DFT results

With SevenNet-0 (machine-learned potential), we obtain for tetragonal strontium stannate an E_form of -2.3 eV atom⁻¹.

With r²SCAN, we obtain for Ta3RhCo4Ir4 (P2/m) (remark: doubtful: the cells may be in different spin or electronic states, so their differences needn't come from the stated change) an E_form of -0.4 eV atom⁻¹.

With PBEsol, we obtain for TlNaCdS₂ (thallium sodium cadmium sulfide) (P2/c) an E_form of -0.5 eV atom⁻¹.

Calculations on Ba3GeS4 (P4/mmm) with LDA (remark: doubtful: it includes the strain energy of another functional's geometry) yield an E_form of -1.6 eV atom⁻¹.

Calculations on intermetallic TiTaMoCo (F-43m) with rSCAN yield an E_form of -0.2 eV atom⁻¹.

With HSE06, we obtain for ordered Mg₀.₄Zn₀.₆S₀.₂Se₀.₈ (R3m) an E_form of -1.1 eV atom⁻¹.

With PBEsol, we obtain for ZnPb3O4 (Amm2) an E_form of -1.0 eV atom⁻¹.

Measurements on NbS2 (phase not stated) find a formation enthalpy of -356 kJ/mol, or -1.23 eV/atom (298.15 K). Calculations on niobium disulphide (NbS₂) (P6₃/mmc) (P63/mmc symmetry prior to optimization) with rVV10 yield an E_form of -1.2 eV atom⁻¹.